DFT results

Within PBEsol, ordered Hf<sub>0.5</sub>Zr<sub>0.5</sub>O<sub>2</sub> (space group P-4m2) (uniaxial [110] strain of +1.6%) is found to have a mean lateral strain ε<sub>lat</sub> of -0.299 %. Within PBEsol, wurtzite ZnO (space group P63mc) (-1.5% uniaxial strain along [0001]) is found to have a mean lateral strain ε<sub>lat</sub> of 0.510 %. Au<sub>2</sub>In<sub>3</sub>Sn (space group R3m) (uniaxial [1-100] strain of +1.5%) was studied in PBEsol, where its mean lateral strain ε<sub>lat</sub> equals -0.551 %. D022 VPt3 (space group I4/mmm) (-3% uniaxial strain along [110]) was studied in PBEsol, where its mean lateral strain ε<sub>lat</sub> equals 0.855 %.